First-principles data

When Y<sub>2</sub>ZnS<sub>4</sub> (Pnma) is calculated with r2SCAN (remark: without LO-TO splitting), the top optical phonon is 365 cm⁻¹. We ran r2SCAN on Na2Cu2TeO6 (C2/m) and found that its nearest neighbours (Te–O) is 1.92 Å, its nearest neighbours (Cu–O) is 1.97 Å and its nearest neighbours (Na–O) is 2.29 Å. We ran HSE06+SOC on holes in Sc2In4O9 (P-3c1) and found that its Seebeck coefficient at 600 K (doping 1e+18 per cm³) is 767 μV/K, its Seebeck coefficient at 600 K (doping 1e+19 per cm³) is 569 μV/K, its Seebeck coefficient at 600 K (doping 1e+20 per cm³) is 373 μV/K and its Seebeck coefficient at 600 K (doping 1e+21 per cm³) is 191 μV/K. We ran r2SCAN on Lu<sub>2</sub>O<sub>2</sub>S (P-3m1) (300 K) and found that its cubic forces at classical thermal displacements percent of harmonic is 14, its four phonon percent of heat carrying phonons scattering is 4 and its tunnelling percent of conductivity is 1. We ran r2SCAN and r2SCAN+rVV10 on Se<sub>2</sub>O<sub>2</sub>F<sub>2</sub> (C2) and found that its static permittivity is 9. We ran r2SCAN on Nd<sub>3</sub>CoGaS<sub>7</sub> (P6<sub>3</sub>) (remark: 4f levels left out) and found that its energy above hull is 11 meV/atom, its density is 4.95 g/cm³ and its net moment without 4f moments is 0.00 μB per formula unit. When stannite CuZn<sub>2</sub>InS<sub>4</sub> is calculated with r2SCAN, the rms displacement at 298 K (S, c) is 0.094 Å and the rms displacement at 298 K (S, perpendicular to c) is 0.093 Å. We ran r2SCAN on Y<sub>3</sub>Ni<sub>4</sub>B<sub>4</sub>C<sub>3</sub> (I4/mmm) and found that its resistivity at 300 K is 34 μΩ cm.